Relaxed structures from a DFT study of the reaction Ti(NMe2)3* → Ti(NMe2)2* + NMe2* (further dissociation; following Ti(NMe2)4 → Ti(NMe2)3* + NMe2*; the grafted Ti is bonded to three Al of the surface) on bare Al(111)

They can include metastable forms and reference structures, such as a clean host or a free molecule. Learned potentials proposed many of the starting structures, and made any amorphous part.

A slab (Al64C8H24N4Ti), relaxed in r2SCAN+rVV10 with the first 32 atoms held:
101
Lattice="11.281 0 0 -5.6405 9.7696 0 0 0 25" pbc="T T F"
Al 0 1.628 6
Al 2.82 1.628 6
Al 5.641 1.628 6
Al 8.461 1.628 6
Al -1.41 4.071 6
Al 1.41 4.071 6
Al 4.23 4.071 6
Al 7.051 4.071 6
Al -2.82 6.513 6
Al 0 6.513 6
Al 2.82 6.513 6
Al 5.641 6.513 6
Al -4.23 8.956 6
Al -1.41 8.956 6
Al 1.41 8.956 6
Al 4.23 8.956 6
Al 1.41 0.814 8.303
Al 4.23 0.814 8.303
Al 7.051 0.814 8.303
Al 9.871 0.814 8.303
Al 0 3.257 8.303
Al 2.82 3.257 8.303
Al 5.64 3.257 8.303
Al 8.461 3.257 8.303
Al -1.41 5.699 8.303
Al 1.41 5.699 8.303
Al 4.23 5.699 8.303
Al 7.051 5.699 8.303
Al -2.82 8.141 8.303
Al 0 8.141 8.303
Al 2.82 8.141 8.303
Al 5.641 8.141 8.303
Al 9.851 2.443 10.55
Al 1.426 7.322 10.537
Al 8.474 0.016 10.55
Al 4.231 2.427 10.615
Al 7.038 2.438 10.59
Al 1.424 2.472 10.6
Al 0.029 4.856 10.566
Al 2.802 4.861 10.585
Al 5.644 4.88 10.578
Al 8.447 4.892 10.558
Al 4.245 7.328 10.576
Al -4.23 7.357 10.587
Al -1.404 7.351 10.586
Al -5.603 9.763 10.582
Al -0.034 9.76 10.597
Al -2.821 9.738 10.66
Al -0.033 1.665 12.776
Al -1.446 4.072 12.807
Al 0.062 6.44 12.786
Al -2.839 6.518 12.816
Al 1.493 8.939 12.773
Al 5.609 1.604 12.921
Al 8.437 1.634 12.878
Al 2.815 1.65 12.91
Al 4.199 4.077 12.881
Al 7.021 4.063 12.899
Al 2.834 6.487 12.857
Al 5.645 6.519 12.863
Al 4.255 8.962 12.859
Al -1.229 8.812 13.245
Al -4.226 8.982 13.309
Al 1.347 4.048 13.533
Ti 3.174 0.449 15.272
N -1.015 8.723 15.282
N 1.147 4.109 15.371
N -4.236 9.178 15.391
H 6.223 0.343 15.455
H -0.315 0.671 15.527
H -0.798 3.315 15.479
H -2.24 7.003 15.468
H 7.026 7.08 15.644
H 1.204 1.528 15.672
H 5.144 3.048 15.742
H 3.065 4.901 15.705
H 1.041 8.414 15.689
H -0.537 6.749 15.84
C 0.698 0.577 15.939
C -1.368 7.46 15.934
C 0.256 9.161 15.875
C -0.053 3.809 16.111
H 5.519 7.887 16.069
C 6.612 7.976 16.106
C 2.126 4.723 16.236
H -0.527 4.71 16.535
N 3.883 1.618 16.592
H 1.778 5.693 16.636
C 4.891 2.64 16.722
H 0.631 0.519 17.031
H 0.157 3.145 16.968
H -1.57 7.605 17.006
H 0.151 9.281 16.961
H 2.348 4.079 17.102
H 5.809 2.234 17.175
H -4.36 8.007 17.16
H 4.547 3.464 17.361
H 2.811 0.207 17.738
C 3.443 1.101 17.871
H 2.845 1.831 18.435
H 4.292 0.794 18.5

A slab (Al64C8H24N4Ti), relaxed in r2SCAN+rVV10 with the first 32 atoms held:
101
Lattice="11.281 0 0 -5.6405 9.7696 0 0 0 25" pbc="T T F"
Al 0 1.628 6
Al 2.82 1.628 6
Al 5.641 1.628 6
Al 8.461 1.628 6
Al -1.41 4.071 6
Al 1.41 4.071 6
Al 4.23 4.071 6
Al 7.051 4.071 6
Al -2.82 6.513 6
Al 0 6.513 6
Al 2.82 6.513 6
Al 5.641 6.513 6
Al -4.23 8.956 6
Al -1.41 8.956 6
Al 1.41 8.956 6
Al 4.23 8.956 6
Al 1.41 0.814 8.303
Al 4.23 0.814 8.303
Al 7.051 0.814 8.303
Al 9.871 0.814 8.303
Al 0 3.257 8.303
Al 2.82 3.257 8.303
Al 5.64 3.257 8.303
Al 8.461 3.257 8.303
Al -1.41 5.699 8.303
Al 1.41 5.699 8.303
Al 4.23 5.699 8.303
Al 7.051 5.699 8.303
Al -2.82 8.141 8.303
Al 0 8.141 8.303
Al 2.82 8.141 8.303
Al 5.641 8.141 8.303
Al 4.222 7.328 10.547
Al 5.639 0.002 10.596
Al 8.456 0.012 10.579
Al 4.241 2.421 10.564
Al 7.058 2.449 10.589
Al 9.861 2.444 10.576
Al 1.408 2.47 10.587
Al -2.823 4.895 10.589
Al 0.022 4.865 10.586
Al 2.789 4.861 10.576
Al 5.649 4.871 10.556
Al -1.417 7.339 10.613
Al 1.403 7.341 10.559
Al -4.22 7.356 10.598
Al -2.837 9.737 10.621
Al -5.619 9.755 10.588
Al 2.796 1.597 12.833
Al -0.012 1.655 12.826
Al 4.212 4.041 12.829
Al 0.026 6.498 12.828
Al 2.796 6.488 12.828
Al 5.611 6.49 12.784
Al 4.196 8.95 12.841
Al 5.662 1.644 12.884
Al 8.458 1.644 12.907
Al -1.393 4.08 12.874
Al 7.051 4.08 12.895
Al -2.818 6.538 12.927
Al 1.431 8.968 12.893
Al -1.368 8.977 12.968
Al -4.333 8.931 13.279
Al 1.409 4.048 13.56
N -4.391 8.857 15.319
N 1.516 4.081 15.407
H 3.328 5.152 15.445
H 3.446 1.718 15.53
H 6.452 6.786 15.459
Ti -2.376 8.456 15.472
H 1.32 1.18 15.552
H -0.023 6.033 15.605
H 11.004 0.467 15.82
H -0.258 3.028 15.807
H 5.075 7.852 15.762
C 6.156 7.732 15.919
H -0.065 7.774 15.901
C 0.801 0.321 15.973
H -2.2 4.729 15.985
C 2.554 4.786 16.126
N -1.908 6.796 16.223
C 0.557 3.531 16.335
C -0.456 6.808 16.254
C 3.915 1.444 16.477
H 4.938 1.849 16.462
N 3.919 0.012 16.687
C -2.478 5.549 16.662
H 7.716 5.606 16.693
H 2.158 5.657 16.675
H 3.045 4.139 16.869
H 1.024 2.805 17.019
H 0.112 4.306 16.976
H 6.343 7.679 16.999
H 1.003 0.284 17.05
H 3.367 1.95 17.285
H -0.083 6.659 17.277
H -2.117 5.29 17.667
C -1.098 9.478 17.962
H -0.037 9.768 17.969
H -1.171 8.418 18.195
H 4.05 0.267 18.77

A slab (Al64C8H24N4Ti), relaxed in r2SCAN+rVV10 with the first 32 atoms held:
101
Lattice="11.281 0 0 -5.6405 9.7696 0 0 0 25" pbc="T T F"
Al 0 1.628 6
Al 2.82 1.628 6
Al 5.641 1.628 6
Al 8.461 1.628 6
Al -1.41 4.071 6
Al 1.41 4.071 6
Al 4.23 4.071 6
Al 7.051 4.071 6
Al -2.82 6.513 6
Al 0 6.513 6
Al 2.82 6.513 6
Al 5.641 6.513 6
Al -4.23 8.956 6
Al -1.41 8.956 6
Al 1.41 8.956 6
Al 4.23 8.956 6
Al 1.41 0.814 8.303
Al 4.23 0.814 8.303
Al 7.051 0.814 8.303
Al 9.871 0.814 8.303
Al 0 3.257 8.303
Al 2.82 3.257 8.303
Al 5.64 3.257 8.303
Al 8.461 3.257 8.303
Al -1.41 5.699 8.303
Al 1.41 5.699 8.303
Al 4.23 5.699 8.303
Al 7.051 5.699 8.303
Al -2.82 8.141 8.303
Al 0 8.141 8.303
Al 2.82 8.141 8.303
Al 5.641 8.141 8.303
Al 8.466 4.87 10.549
Al 1.412 7.339 10.539
Al 0.017 0.018 10.592
Al 5.601 0.017 10.622
Al 8.47 0.017 10.58
Al -1.41 2.444 10.578
Al 4.252 2.417 10.615
Al 7.028 2.425 10.591
Al 1.421 2.475 10.617
Al 0.028 4.854 10.576
Al 2.788 4.869 10.557
Al 5.646 4.892 10.562
Al -1.409 7.346 10.578
Al 4.246 7.349 10.571
Al 7.044 7.335 10.561
Al -2.803 9.754 10.619
Al 4.205 4.108 12.781
Al -2.862 6.438 12.776
Al 0.049 6.45 12.785
Al 2.828 6.539 12.803
Al 1.4 8.981 12.821
Al 2.799 1.637 12.898
Al 8.433 1.633 12.873
Al -0.013 1.663 12.878
Al -1.41 4.054 12.857
Al 7.02 4.055 12.866
Al 5.637 6.537 12.882
Al -4.19 8.967 12.913
Al 4.246 8.98 12.903
Al 5.597 1.645 13.336
Al -1.392 8.723 13.255
Al 1.417 4.103 13.529
Ti 3.601 0.723 15.275
N -1.422 8.494 15.287
N 5.388 1.741 15.412
N 1.429 4.302 15.369
H 5.104 3.858 15.534
H 3.078 5.606 15.471
H -3.41 7.767 15.455
H 0.676 8.731 15.469
H 0.333 0.307 15.715
H 7.23 0.75 15.705
H 3.622 2.943 15.656
H -0.211 3.032 15.708
H -2.143 6.547 15.708
C 4.694 2.925 15.944
H 0.07 7.126 15.867
C -2.421 7.597 15.882
C -0.148 8.199 15.944
C 6.641 1.553 16.145
H 7.247 2.466 16.1
C 2.292 5.189 16.109
C 0.424 3.745 16.242
N 2.206 0.662 16.563
H 1.745 6.037 16.554
C 0.818 0.299 16.693
H -0.232 4.526 16.667
H 4.758 2.96 17.037
H 2.782 4.67 16.951
H -2.484 7.755 16.967
H -0.174 8.464 17.012
H 0.884 3.215 17.091
H -4.929 9.06 17.122
H 6.45 1.318 17.201
H 0.279 0.995 17.351
H 3.971 0.868 17.703
C 2.879 0.771 17.84
H 2.554 1.65 18.415
H -2.918 9.647 18.463

A slab (Al64C8H24N4Ti), relaxed in r2SCAN+rVV10 with the first 32 atoms held:
101
Lattice="11.281 0 0 -5.6405 9.7696 0 0 0 25" pbc="T T F"
Al 0 1.628 6
Al 2.82 1.628 6
Al 5.64 1.628 6
Al 8.461 1.628 6
Al -1.41 4.071 6
Al 1.41 4.071 6
Al 4.23 4.071 6
Al 7.051 4.071 6
Al -2.82 6.513 6
Al 0 6.513 6
Al 2.82 6.513 6
Al 5.64 6.513 6
Al -4.23 8.956 6
Al -1.41 8.956 6
Al 1.41 8.956 6
Al 4.23 8.956 6
Al 1.41 0.814 8.303
Al 4.23 0.814 8.303
Al 7.051 0.814 8.303
Al 9.871 0.814 8.303
Al 0 3.257 8.303
Al 2.82 3.257 8.303
Al 5.64 3.257 8.303
Al 8.461 3.257 8.303
Al -1.41 5.699 8.303
Al 1.41 5.699 8.303
Al 4.23 5.699 8.303
Al 7.051 5.699 8.303
Al -2.82 8.141 8.303
Al 0 8.141 8.303
Al 2.82 8.141 8.303
Al 5.64 8.141 8.303
Al 9.86 2.45 10.533
Al 5.65 4.901 10.538
Al 5.64 9.765 10.547
Al 2.816 0.032 10.635
Al 4.205 2.405 10.59
Al 7.025 2.44 10.572
Al -2.819 4.891 10.567
Al 0.011 4.875 10.588
Al 2.786 4.878 10.56
Al -4.233 7.336 10.573
Al -1.419 7.332 10.578
Al 4.221 7.326 10.576
Al 1.391 7.353 10.611
Al 2.777 9.751 10.58
Al 1.462 2.463 10.689
Al 0.006 9.75 10.651
Al -0.079 1.584 12.741
Al 4.268 4.1 12.721
Al 8.42 1.633 12.804
Al 7.053 4.092 12.841
Al 4.184 8.939 12.849
Al 5.577 1.643 12.939
Al -1.423 4.061 12.865
Al -2.849 6.505 12.852
Al -0.009 6.468 12.867
Al 2.793 6.5 12.857
Al 5.641 6.536 12.885
Al -1.47 8.925 12.921
Al -4.257 8.995 12.902
Al 1.393 4.031 13.135
Al 1.364 8.971 13.368
Al 2.783 1.687 13.452
N 1.939 3.028 14.836
H 0.174 1.879 15.185
H 3.735 4.124 15.164
Ti 5.08 0.179 15.387
H 6.333 3.063 15.432
N 1.355 9.033 15.369
H 8.047 1.096 15.545
H 0.71 7.026 15.571
C 0.825 2.593 15.698
C 2.861 3.767 15.714
H -2.963 7.016 15.827
H 3.377 9.42 15.875
C 8.024 0.104 15.999
H 0.209 3.45 16.001
H -1.233 6.693 15.965
H 2.393 7.31 16.02
H -3.813 9.243 15.994
C 1.381 7.735 16.057
H 2.36 4.64 16.153
N -1.773 8.71 16.194
H 2.91 0.806 16.42
C -2.043 7.304 16.359
C 6.125 2.859 16.484
H 3.221 3.123 16.524
N 5.415 1.61 16.645
H 1.203 2.109 16.604
C -2.922 9.506 16.585
H 5.542 3.704 16.882
H 7.082 2.846 17.027
H 7.822 0.22 17.07
H 1.086 7.841 17.109
H -2.186 7.057 17.421
H -3.157 9.379 17.652
C 5.103 1.408 18.05
H 4.64 0.437 18.221
H 4.425 2.19 18.429
H 6.016 1.457 18.661

A slab (Al64C8H24N4Ti), relaxed in r2SCAN+rVV10 with the first 32 atoms held:
101
Lattice="11.281 0 0 -5.6405 9.7696 0 0 0 25" pbc="T T F"
Al 0 1.628 6
Al 2.82 1.628 6
Al 5.64 1.628 6
Al 8.461 1.628 6
Al -1.41 4.071 6
Al 1.41 4.071 6
Al 4.23 4.071 6
Al 7.051 4.071 6
Al -2.82 6.513 6
Al 0 6.513 6
Al 2.82 6.513 6
Al 5.64 6.513 6
Al -4.23 8.956 6
Al -1.41 8.956 6
Al 1.41 8.956 6
Al 4.23 8.956 6
Al 1.41 0.814 8.303
Al 4.23 0.814 8.303
Al 7.051 0.814 8.303
Al 9.871 0.814 8.303
Al 0 3.257 8.303
Al 2.82 3.257 8.303
Al 5.64 3.257 8.303
Al 8.461 3.257 8.303
Al -1.41 5.699 8.303
Al 1.41 5.699 8.303
Al 4.23 5.699 8.303
Al 7.051 5.699 8.303
Al -2.82 8.141 8.303
Al 0 8.141 8.303
Al 2.82 8.141 8.303
Al 5.64 8.141 8.303
Al 9.879 2.423 10.55
Al 4.186 2.474 10.516
Al 2.77 4.923 10.547
Al 2.828 0.035 10.61
Al 5.663 0.019 10.596
Al 1.453 2.473 10.603
Al 0.013 4.866 10.572
Al 5.667 4.887 10.566
Al 8.436 4.851 10.557
Al -4.208 7.33 10.601
Al -1.411 7.284 10.554
Al 4.254 7.336 10.562
Al 1.39 7.385 10.594
Al -5.597 9.759 10.582
Al 2.795 9.766 10.65
Al 7.029 2.46 10.752
Al 4.124 4.162 12.734
Al 0.122 1.586 12.808
Al -1.453 4.021 12.776
Al 2.789 6.597 12.807
Al -1.364 8.76 12.799
Al 5.028 1.637 12.885
Al -2.861 6.388 12.857
Al -0.009 6.457 12.85
Al 5.683 6.485 12.878
Al 4.342 8.905 12.867
Al 8.633 1.501 12.974
Al -4.104 8.962 12.996
Al 1.305 4.13 13.149
Al 6.978 4.006 13.22
Al 2.593 2.046 14.177
Al 6.781 1.661 14.781
N 1.626 3.591 15.078
Ti 4.242 0.153 15.152
H 1.426 8.56 15.25
N 6.96 3.531 15.27
H 3.21 4.98 15.294
H -0.115 2.418 15.387
H 9.05 3.36 15.488
H 4.904 3.809 15.604
H 5.88 5.275 15.839
H -1.911 7.349 15.812
C 0.482 3.177 15.9
C 2.39 4.558 15.876
H 8.401 4.948 15.934
C 8.213 3.868 15.966
C 5.853 4.187 15.98
N 6.149 0.476 16.146
H -0.162 4.038 16.119
H 1.741 5.387 16.185
C 1.213 8.956 16.245
H -3.593 7.451 16.341
C -2.569 7.784 16.576
N -2.463 9.23 16.585
H 2.801 4.086 16.779
H 0.602 8.225 16.791
H 2.167 9.071 16.776
H 0.825 2.753 16.852
H 8.166 3.557 17.018
H 5.91 3.983 17.056
H 5.237 1.885 17.427
H -4.378 9.641 17.363
C 5.907 1.025 17.486
H -2.282 7.354 17.549
C 2.326 0.063 17.577
H 2.475 1.144 17.597
H 6.842 1.345 17.964
H 5.429 0.273 18.123
H -3.104 9.435 18.583

A slab (Al64C8H24N4Ti), relaxed in r2SCAN+rVV10 with the first 32 atoms held:
101
Lattice="11.281 0 0 -5.6405 9.7696 0 0 0 25" pbc="T T F"
Al 0 1.628 6
Al 2.82 1.628 6
Al 5.64 1.628 6
Al 8.461 1.628 6
Al -1.41 4.071 6
Al 1.41 4.071 6
Al 4.23 4.071 6
Al 7.051 4.071 6
Al -2.82 6.513 6
Al 0 6.513 6
Al 2.82 6.513 6
Al 5.64 6.513 6
Al -4.23 8.956 6
Al -1.41 8.956 6
Al 1.41 8.956 6
Al 4.23 8.956 6
Al 1.41 0.814 8.303
Al 4.23 0.814 8.303
Al 7.051 0.814 8.303
Al 9.871 0.814 8.303
Al 0 3.257 8.303
Al 2.82 3.257 8.303
Al 5.64 3.257 8.303
Al 8.461 3.257 8.303
Al -1.41 5.699 8.303
Al 1.41 5.699 8.303
Al 4.23 5.699 8.303
Al 7.051 5.699 8.303
Al -2.82 8.141 8.303
Al 0 8.141 8.303
Al 2.82 8.141 8.303
Al 5.64 8.141 8.303
Al 4.207 2.431 10.526
Al 7.044 2.439 10.537
Al 9.854 2.446 10.53
Al 0.017 4.856 10.529
Al 5.678 4.941 10.53
Al -2.807 4.914 10.576
Al 2.795 4.897 10.558
Al 4.273 7.331 10.607
Al -1.424 7.366 10.596
Al 1.418 7.36 10.567
Al -5.633 9.764 10.55
Al 2.79 9.762 10.577
Al 2.848 0.015 10.698
Al 1.465 2.463 10.664
Al -4.232 7.341 10.664
Al -0.02 9.708 10.71
Al -0.111 1.626 12.723
Al 4.3 4.159 12.682
Al 0.064 6.406 12.715
Al 5.524 1.699 12.762
Al -1.389 4.031 12.846
Al 7.073 4.069 12.786
Al 8.38 1.626 12.852
Al -2.671 6.468 12.941
Al 2.837 6.531 12.859
Al 4.138 8.978 12.851
Al -4.303 9.12 12.95
Al 1.443 4.039 13.09
Al 1.348 8.977 13.146
Al 2.765 1.688 13.311
Al 5.704 6.558 13.285
Al -1.414 8.962 13.493
N 2.026 2.991 14.768
N 0.229 8.955 14.821
H 3.857 4.026 15.052
H 0.238 6.842 15.118
Ti -3.6 7.707 15.08
H 5.866 1.284 15.194
H 0.241 1.891 15.176
N 5.891 6.635 15.271
C 3.019 3.637 15.636
H 7.35 5.13 15.602
H 4.519 8.211 15.56
C 5.949 0.338 15.733
C 0.924 2.593 15.663
C 0.377 7.768 15.681
H 5.7 4.602 15.908
H 0.34 3.469 15.974
C 6.381 5.456 16.003
C 4.835 7.286 16.048
H 3.954 6.635 16.137
H 1.379 7.741 16.13
H 2.576 4.482 16.18
H 6.907 0.343 16.269
H 3.42 2.924 16.368
H -4.11 9.754 16.383
H 5.135 0.293 16.47
H -0.37 7.787 16.478
H 1.32 2.111 16.562
N -3.028 8.036 16.877
H 6.504 5.691 17.067
H 5.189 7.526 17.06
C -3.572 9.322 17.244
H 2.846 0.281 17.522
H -2.042 6.359 17.629
C -2.418 7.327 17.968
H -4.291 9.252 18.075
H -1.572 7.885 18.401
H -3.135 7.151 18.785

A slab (Al64C8H24N4Ti), relaxed in r2SCAN+rVV10 with the first 32 atoms held:
101
Lattice="11.281 0 0 -5.6405 9.7696 0 0 0 25" pbc="T T F"
Al 0 1.628 6
Al 2.82 1.628 6
Al 5.64 1.628 6
Al 8.461 1.628 6
Al -1.41 4.071 6
Al 1.41 4.071 6
Al 4.23 4.071 6
Al 7.051 4.071 6
Al -2.82 6.513 6
Al 0 6.513 6
Al 2.82 6.513 6
Al 5.64 6.513 6
Al -4.23 8.956 6
Al -1.41 8.956 6
Al 1.41 8.956 6
Al 4.23 8.956 6
Al 1.41 0.814 8.303
Al 4.23 0.814 8.303
Al 7.051 0.814 8.303
Al 9.871 0.814 8.303
Al 0 3.257 8.303
Al 2.82 3.257 8.303
Al 5.64 3.257 8.303
Al 8.461 3.257 8.303
Al -1.41 5.699 8.303
Al 1.41 5.699 8.303
Al 4.23 5.699 8.303
Al 7.051 5.699 8.303
Al -2.82 8.141 8.303
Al 0 8.141 8.303
Al 2.82 8.141 8.303
Al 5.64 8.141 8.303
Al 4.198 2.434 10.527
Al 7.042 2.446 10.534
Al 9.849 2.451 10.524
Al 0.019 4.855 10.54
Al 5.678 4.935 10.535
Al -5.634 9.759 10.531
Al -2.808 4.916 10.589
Al 2.792 4.89 10.572
Al 4.27 7.317 10.61
Al -1.419 7.359 10.603
Al 1.419 7.353 10.577
Al 2.789 9.76 10.566
Al 2.852 0.01 10.682
Al 1.461 2.46 10.658
Al -4.232 7.33 10.657
Al -0.019 9.704 10.706
Al -0.118 1.613 12.697
Al 5.534 1.712 12.741
Al 4.306 4.18 12.701
Al 0.071 6.392 12.743
Al 8.383 1.634 12.834
Al 7.075 4.089 12.812
Al 4.136 8.977 12.82
Al -1.381 4.028 12.859
Al 2.835 6.52 12.891
Al -4.284 9.097 12.907
Al -2.677 6.465 12.962
Al 1.452 3.999 13.133
Al 1.362 8.977 13.122
Al 2.778 1.622 13.257
Al 5.695 6.61 13.319
Al -1.385 8.966 13.497
N 2.052 2.839 14.747
N 0.274 9.008 14.808
H 5.966 1.349 15.12
H 0.141 1.944 15.07
H 3.967 3.685 15.071
Ti -3.545 7.756 15.09
H 0.171 6.912 15.193
N 5.876 6.789 15.295
H 5.021 8.718 15.512
C 0.988 2.342 15.634
C 3.085 3.38 15.639
H 6.553 4.806 15.595
C 6.024 0.415 15.685
C 0.426 7.847 15.7
H 3.982 7.388 16.046
C 5.02 7.746 16.013
C 5.939 5.56 16.094
H 1.459 7.767 16.063
H 6.984 0.412 16.217
H 2.713 4.255 16.189
H 4.934 5.152 16.238
H 1.364 1.536 16.276
H 0.609 3.152 16.27
H 5.212 0.415 16.423
H 3.406 2.622 16.366
H -2.432 5.866 16.533
H -0.244 7.954 16.555
N -2.815 7.911 16.86
H 5.375 7.882 17.043
H 6.359 5.759 17.086
C -2.375 6.614 17.338
H 2.613 0.128 17.469
H -1.33 6.631 17.679
C -2.719 8.931 17.872
H -2.99 6.257 18.177
H -1.69 9.035 18.25
H -3.357 8.702 18.74

A slab (Al64C8H24N4Ti), relaxed in r2SCAN+rVV10 with the first 32 atoms held:
101
Lattice="11.281 0 0 -5.6405 9.7696 0 0 0 25" pbc="T T F"
Al 0 1.628 6
Al 2.82 1.628 6
Al 5.64 1.628 6
Al 8.461 1.628 6
Al -1.41 4.071 6
Al 1.41 4.071 6
Al 4.23 4.071 6
Al 7.051 4.071 6
Al -2.82 6.513 6
Al 0 6.513 6
Al 2.82 6.513 6
Al 5.64 6.513 6
Al -4.23 8.956 6
Al -1.41 8.956 6
Al 1.41 8.956 6
Al 4.23 8.956 6
Al 1.41 0.814 8.303
Al 4.23 0.814 8.303
Al 7.051 0.814 8.303
Al 9.871 0.814 8.303
Al 0 3.257 8.303
Al 2.82 3.257 8.303
Al 5.64 3.257 8.303
Al 8.461 3.257 8.303
Al -1.41 5.699 8.303
Al 1.41 5.699 8.303
Al 4.23 5.699 8.303
Al 7.051 5.699 8.303
Al -2.82 8.141 8.303
Al 0 8.141 8.303
Al 2.82 8.141 8.303
Al 5.64 8.141 8.303
Al 4.191 2.419 10.537
Al 7.094 2.464 10.54
Al -1.404 2.434 10.551
Al 1.457 2.472 10.625
Al -2.819 4.893 10.57
Al 0.01 4.876 10.582
Al 2.785 4.881 10.601
Al 5.64 4.878 10.572
Al -1.435 7.336 10.595
Al 1.393 7.348 10.631
Al 4.209 7.3 10.594
Al 7.029 7.331 10.604
Al -0.005 9.737 10.576
Al 5.64 9.725 10.568
Al 2.772 9.759 10.581
Al 2.76 0.026 10.67
Al 0.026 1.552 12.737
Al 5.704 1.711 12.664
Al -1.381 4.026 12.847
Al 4.241 4.021 12.809
Al 4.122 8.894 12.83
Al 8.458 1.611 12.863
Al 7.101 4.089 12.872
Al -0.011 6.422 12.856
Al -2.831 6.502 12.884
Al 2.765 6.459 12.934
Al 5.607 6.465 12.91
Al -1.512 9.018 12.912
Al 1.484 3.866 13.264
Al -4.343 8.875 13.261
Al 1.297 8.914 13.354
Al 2.479 1.295 14.517
Ti 5.271 0.896 15.042
N 1.754 3.095 15.163
N -4.169 9.453 15.23
H 10.775 0.446 15.319
N 1.005 9.068 15.341
H -0.294 2.58 15.403
H 3.71 3.865 15.466
H -0.379 7.47 15.477
H -2.365 8.431 15.637
H 8.232 0.665 15.658
C 0.502 3.093 15.944
H 6.355 3.774 15.903
C -5.473 9.582 15.898
C 2.739 3.851 15.961
C 0.477 7.877 16.019
H 5.335 8.599 16.001
H 0.167 4.121 16.13
H 2.404 4.887 16.096
H 1.243 7.091 16.075
H -3.826 7.565 16.139
C -3.359 8.556 16.07
H 2.952 8.759 16.125
C 2.173 9.532 16.108
N 5.485 1.999 16.587
C 6.056 3.298 16.84
H 0.284 0.244 16.9
H 0.648 2.602 16.914
H 2.871 3.393 16.948
H 0.166 8.115 17.046
H -3.255 8.963 17.085
H 1.891 9.762 17.143
H 5.34 3.961 17.35
H 6.946 3.223 17.485
H 4.608 0.361 17.571
C 5.033 1.348 17.796
H 4.246 1.925 18.307
H 5.854 1.199 18.515
